Simulation summary

Compound; Symmetry; System; Functional; Remark; Result; experimental value
IrSi2Ta; Pmn21; -; revPBE; -; density of states within about 0.2 eV of the Fermi level 0.394 states/eV per atom; -
Al3Cu; R-3m; (010) facet, film 8.4 angstroms in thickness; DFT-PBEsol; doubtful; density of states within about 0.2 eV of the Fermi level 0.352 states/eV per atom; -
Al2C2NbTi3; P3m1; (11-20) facet, film 6.1 angstroms in thickness; DFT-PBE; -; density of states within about 0.2 eV of the Fermi level 0.660 states/eV per atom; -
CuHf2Ni; Amm2; (010) facet, film 4.8 angstroms in thickness; optB88-vdW; -; density of states within about 0.2 eV of the Fermi level 0.901 states/eV per atom; -
TiCoSi; P-62m; (10-10) surface, 5.2 Å film; DFT-PBE; -; density of states within about 0.2 eV of the Fermi level 1.244 states/eV per atom; -
IrO4Ru; P-421m; (100) facet, film 4.5 angstroms in thickness; DFT (LDA); -; density of states within about 0.2 eV of the Fermi level 0.914 states/eV per atom; -
Bi2LaLi; P4/nmm; (100) facet, film 9.1 angstroms in thickness; DFT-PBE; -; density of states within about 0.2 eV of the Fermi level 0.425 states/eV per atom; -
hexagonal Si2V; -; (0001) facet, film 8.5 angstroms in thickness; DFT-PBE; -; "density of states within about 0.2 eV of the Fermi level 0.607 states/eV per atom; spin polarisation near the Fermi level -8.55 %; largest spin moment on one atom 1.025 μB"; -
AlB3Cr; Cm; (010) facet, film 4.4 angstroms in thickness; DFT-PBE; doubtful; density of states within about 0.2 eV of the Fermi level 0.532 states/eV per atom; -
Ag; -; (10-10)-oriented film, thickness ≈ 10 Å; DFT-PBEsol; -; density of states within about 0.2 eV of the Fermi level 0.292 states/eV per atom; -
dhcp Co; -; -; WC; -; "density of states within about 0.2 eV of the Fermi level 0.901 states/eV per atom; spin polarisation near the Fermi level -64.00 %; largest spin moment on one atom 1.653 μB"; Co (phase not stated): ordered moment = 1.71 μB (for Co, spin moment, 3d plus 4s, neutron diffraction)
orthorhombic NiSe5Ta2; -; 2D form, layer number N = 1; vdW-DF; -; density of states within about 0.2 eV of the Fermi level 0.205 states/eV per atom; -
CoRuSi2; P21; -; DFT-PBE; -; "density of states within about 0.2 eV of the Fermi level 0.546 states/eV per atom; spin polarisation near the Fermi level -13.63 %; largest spin moment on one atom 0.569 μB"; -
Al2Ga; C2/c; -; MS2; -; density of states within about 0.2 eV of the Fermi level 0.376 states/eV per atom; -
CNTi2; R-3m; (11-20) facet, film 7.6 angstroms in thickness; WC; -; density of states within about 0.2 eV of the Fermi level 0.347 states/eV per atom; -
YTlGe; Cmcm; (010) surface, 15.5 Å film; DFT-PBE; doubtful; density of states within about 0.2 eV of the Fermi level 0.520 states/eV per atom; -
nisbite (NiSb2); -; (001) facet, film 5.8 angstroms in thickness; DFT-PBE; -; density of states within about 0.2 eV of the Fermi level 0.563 states/eV per atom; -
MoPt2-type Pt2V; -; (110) facet, film 8.9 angstroms in thickness; DFT-PBEsol; -; density of states within about 0.2 eV of the Fermi level 1.189 states/eV per atom; -
SSeV; P63mc; 2D form, 2-layer slab; DFT (LDA); -; "density of states within about 0.2 eV of the Fermi level 0.772 states/eV per atom; spin polarisation near the Fermi level -10.04 %; largest spin moment on one atom 0.598 μB"; -
S4TaW; Cm; 2D form, 4-layer slab; vdW-DF-cx; -; density of states within about 0.2 eV of the Fermi level 0.411 states/eV per atom; -
S2Se2SnTi; Pm; 2D form, 2-layer slab; PBE+rVV10L; -; density of states within about 0.2 eV of the Fermi level 0.196 states/eV per atom; -
LiIrGa2; Fm-3m; (110) surface, 4.3 Å film; DFT-PBEsol; -; density of states within about 0.2 eV of the Fermi level 0.435 states/eV per atom; -
Fe2NiRu; P4/mmm; -; DFT-PBEsol; -; "density of states within about 0.2 eV of the Fermi level 1.209 states/eV per atom; mean Fermi velocity 2.296 10⁵ m/s; spin polarisation near the Fermi level -11.21 %; largest spin moment on one atom 2.243 μB"; -
Al5In2; C2/m; -; RPBE; -; density of states within about 0.2 eV of the Fermi level 0.403 states/eV per atom; -